First-principles data

CoNi$_4$Si$_{10}$ [Immm, No. 71], -1% biaxial strain in the (100) plane; DFT-PBEsol; atomic volume 12.7 Å3/atom
Na$_3$Cl$_2$I [P$\bar{3}$m1, No. 164], +1.6% biaxial strain in the (0001) plane; GW (G0W0 from LDA); theoretical direct band gap 5.120 eV